| crystal | system | functional | remark | highest overall climb for the wall to pass the defect (easier direction) [eV] | highest overall climb for the wall to pass the defect (harder direction) [eV] |
|---|---|---|---|---|---|
| Gd-for-Hf substitution at the (110)-plane 180° ferroelectric domain wall in o-phase (Pca2_1) Hf0.5Zr0.5O2 | tetragonal distortion reversed and polar layers not offset, cation ordering in planes alternating along c, charge -1, defect at fractional (0, 0, 0) of the non-polar parent cell, one defect per 74 Å² of wall, wall migrating with O moving across the cation plane | r²SCAN+rVV10 | not checked against measurements; depends on the cell's width; uncorrected for its images' field, which can attract the wall | 0.307 | 0.358 |
| (La_Hf, V_O) defect pair at the 180° domain wall parallel to (110) in the polar orthorhombic Pca2₁ phase of Hf0.5Zr0.5O2 | tetragonal pattern reversed across the wall, polar layers in register, cations ordered plane by plane alternating along c, charge +1, defect at (0, 0, 0) and (0.25, -0.25, -0.25) of the non-polar parent's unit cell, O on a 3-fold site, 74 Å² of wall per defect, wall moves with O crossing the cation plane | LDA on r²SCAN+rVV10 geometries | not checked against measurements; the defect changes its form as the wall passes; a layer can be half reversed, so the wall's places are only nominal; the wall slides freely from some places; depends on the cell's width; uncorrected for its images' field, which can attract the wall | 1.020 | 1.433 |